First-principles data

* (112̄0) MnFe₂Ni surface (P6̄m2), slab thickness = 6.1 Å: MEAM (force field) surface energy 2.03 J/m2
* Ti2Pt2GaSb (I-42d), (110) surface, 10.7 Å film: LAK (remark: doubtful: it includes the strain energy of another functional's geometry) surface energy 1.63 J/m2
* (010) Mg₂ZnO₃ surface (Ama2), slab thickness = 4.0 Å: r2SCAN+D3(BJ)-ATM surface energy 1.07 J/m2
* (100) ordered In₀.₂Ga₀.₈P₀.₄As₀.₆ surface (I4̄m2), slab thickness = 8.0 Å: r2SCAN+D4 (remark: doubtful: it includes the strain energy of another functional's geometry) surface energy 0.86 J/m2
* (100) ZrTiSi surface (P4/nmm), slab thickness = 3.8 Å: BEEF-vdW surface energy 2.19 J/m2
* (001) Sc₃GeTe₂ surface (Fddd), slab thickness = 12.0 Å: HISS (remark: doubtful: it includes the strain energy of another functional's geometry) surface energy 1.46 J/m2
* (110) TaCoAl₂ surface (P4/mmm), slab thickness = 6.0 Å: PET-OMat-S (machine-learned potential) surface energy 2.02 J/m2
* (101) NiCu₄ surface (I4/mmm), slab thickness = 5.0 Å: HSE (remark: doubtful: it includes the strain energy of another functional's geometry) surface energy 1.67 J/m2
* (010) ordered Sn₀.₄Ge₀.₆Se₀.₈Te₀.₂ surface (Cm), slab thickness = 4.1 Å: PET-MAD-S 1.6 (machine-learned potential) surface energy 0.21 J/m2
* Cs2SnCl6 (P-3m1), (10-10) surface, 6.2 Å film: vdW-DF2 (remark: doubtful: it includes the strain energy of another functional's geometry) surface energy 0.18 J/m2
* (110) FeCoAl₂ surface (Fm3̄m), slab thickness = 8.0 Å: GGA-PBEsol surface energy 2.53 J/m2
* (100) NpFe₂Si₂ surface (I4/mmm), slab thickness = 7.8 Å: r²SCAN (remark: doubtful: the cell isn't fully relaxed) surface energy 2.23 J/m2